Compound; Symmetry; Case; Method; Remark; CBM effective mass [mₑ]; experiment
Sn2Pb2SSe3; P3m1; -; r²SCAN; doubtful; 0.67; -
lutetium indium chloride LuInCl₆; C2/m; -; rev-vdW-DF2; -; 0.81; -
C₆H₆In₂F₂Se₄; P1̄; under an applied pressure of 1 GPa; rVV10; -; 0.71; -
InAgGeSe₄; I4̄; -; HSE06; -; 0.17; -
lanthanum tantalum niobium oxide La₂TaNbO₈; P2; under +0.75% shear between [100] and [010]; GGA-PBEsol; -; 2.31; -
magnesium zinc fluoride MgZn₂F₆; P3̄1m; -; r²SCAN; -; 0.50; -
cesium copper carbide CsCuC₂; P4/mmm; same cell size and shape as RbCuC₂; GGA-PBEsol; -; 0.40; -
lead tin oxide PbSnO₃; P4mm; -; LDA; -; 0.27; -
SeO₂; Aea2; -; MGGAC; -; 1.28; -
Cu4I3Cl; P-43m; -1% biaxial strain in the (001) plane; optB88-vdW; -; 0.17; -
rubidium barium phosphide RbBaP; F4̄3m; -; r²SCAN; -; 0.27; -
lithium molybdenum sulfide Li₂MoS₄; Fd3̄m; -; r²SCAN; -; 0.72; -
Sr2BaBN3; P4/mmm; -; r²SCAN; -; 0.33; -
ZnCN₂; P6₃/mmc; -; GGA-PBEsol; -; 0.46; -
scheelite LuNbO4; I41/a; -; SCAN; -; 2.13; -
Al₂MnGeO₆; R3; -; r²SCAN; -; 0.38; -
C₇H₈S; P2₁; -; rVV10; -; 1.35; -
HfZr3SnO10; R3m; -; GGA-PBEsol; -; 2.03; -
elpasolite Cs2NaYBr6; Fm-3m; +1.6% biaxial strain in the (001) plane; rSCAN; -; 1.40; -
lanthanum cadmium sulfide La₂CdS₄; Fd3̄m; -; r²SCAN; -; 0.28; -
Cd₂Mg₂S₃Se; R3m; -; r²SCAN; -; 0.20; -
potassium iridium selenide KIrSe₂; R3̄m; -; SCAN; -; 0.33; -
magnesium lead zinc telluride MgPbZn₂Te₄; Amm2; same cell size and shape as MgCdZn₂Te₄; HSE06; -; 0.20; -
cubic TaKO₃; -; under biaxial strain of +2% in the (110) plane; r²SCAN; -; 0.44; unstrained TaKO3 (perovskite, Pm-3m): electron mass = 0.8 m_e (density-of-states, Seebeck coefficient)
Cd4MgHgBe2Te8; Imm2; -; HSE06; -; 0.13; -
BiKSTe; Cm; -; GGA-PBEsol; -; 0.43; -
C₂₄H₁₄N₂O₂Te₂; P2₁/c; -; r2SCAN+D3(BJ); doubtful: two programs disagree under rVV10; 4.74; -
AuRbCs₄O₂Se; P4/mmm; -; AM05; -; 0.48; -
lanthanum molybdenum nitride LaMoN₃; P2₁/m; under biaxial strain of -1% in the (001) plane; GGA-PBEsol; -; 0.78; -
C10H2I2O2S2; P21/c; at 3 GPa; MS-PBEl; -; 2.37; -
La2GeCl2; R-3m; +2.4% biaxial strain in the (0001) plane; HSE06+D3; -; 0.45; -
ScOI; C2/m; -1% biaxial strain in the (100) plane; rVV10; -; 1.60; -